Simulation summary

Task: estimate the r2SCAN+U result for monoclinic RaFeF6 (space group C2/m).
Answer: enthalpy of formation -3.0 eV atom⁻¹

Task: estimate the r2SCAN result for type-II clathrate elemental silicon (space group Fd-3m).
Answer: enthalpy of formation 0.1 eV atom⁻¹

Q: What does r2SCAN give for tetragonal MgPt6Ge (space group P4/mmm)?
A: The enthalpy of formation is -0.5 eV atom⁻¹.

Task: estimate the r2SCAN result for tetragonal La4ZnIn3 (space group P4/mmm).
Answer: enthalpy of formation -0.6 eV atom⁻¹

Q: What does r2SCAN give for monoclinic Na3SmY2S6 (space group C2/m)?
A: The enthalpy of formation is -2.1 eV atom⁻¹.

Task: estimate the r2SCAN result for orthorhombic Mo2Cr (space group Cmcm).
Answer: enthalpy of formation 0.1 eV atom⁻¹

Task: estimate the r2SCAN result for NiZn2Si2 (space group C2/m).
Answer: enthalpy of formation -0.1 eV atom⁻¹

Task: estimate the r2SCAN result for tetragonal LaPd4Si2 (space group P4_2/mnm).
Answer: enthalpy of formation -0.8 eV atom⁻¹

Task: estimate the r2SCAN result for trigonal LaYNi2Ge2 (space group P-3m1).
Answer: enthalpy of formation -0.8 eV atom⁻¹

Q: What does r2SCAN give for tetragonal Ba2Au3Sn4Bi (space group P-4m2)?
A: The enthalpy of formation is -0.5 eV atom⁻¹.

Task: estimate the r2SCAN result for Ca6Au5Bi (space group Cmmm).
Answer: enthalpy of formation -0.8 eV atom⁻¹

Task: estimate the r2SCAN result for InPO4 (space group C2221).
Answer: enthalpy of formation -2.1 eV atom⁻¹

Q: What does r2SCAN give for monoclinic TlUO2(HSeO3)(SeO3) (space group P2_1/c)?
A: The enthalpy of formation is -1.6 eV atom⁻¹.

Task: estimate the r2SCAN result for orthorhombic Co4Ni3 (space group Immm).
Answer: enthalpy of formation 0.0 eV atom⁻¹

Q: What does r2SCAN give for orthorhombic CaIr2Al3 (space group Cmcm)?
A: The enthalpy of formation is -0.8 eV atom⁻¹.

Q: What does r2SCAN give for trigonal HfZrAs2 (space group P-3m1)?
A: The enthalpy of formation is -1.2 eV atom⁻¹.

Task: estimate the r2SCAN result for monoclinic KAg3Se2 (space group C2/m).
Answer: enthalpy of formation -0.5 eV atom⁻¹

Q: What does r2SCAN give for hexagonal HfNiIr (space group P6_3/mmc)?
A: The enthalpy of formation is -0.8 eV atom⁻¹.

Task: estimate the r2SCAN result for SrCaCu2Ge2 (space group P-3m1).
Answer: enthalpy of formation -0.5 eV atom⁻¹

Q: What does r2SCAN give for trigonal La3Zn2Al (space group P-3m1)?
A: The enthalpy of formation is -0.3 eV atom⁻¹.

Q: What does r2SCAN give for BaPd3Ge (space group Imma)?
A: The enthalpy of formation is -0.7 eV atom⁻¹.

Q: What does r2SCAN+rVV10 give for orthorhombic La2AcS3 (space group Immm)?
A: The enthalpy of formation is -2.4 eV atom⁻¹.

Q: What does r2SCAN give for hexagonal CaYPd4In2 (space group P-6m2)?
A: The enthalpy of formation is -0.8 eV atom⁻¹.

Q: What does r2SCAN+rVV10 give for monoclinic C12H6CdF2N2O4 (space group C2/c)?
A: The enthalpy of formation is -0.5 eV atom⁻¹.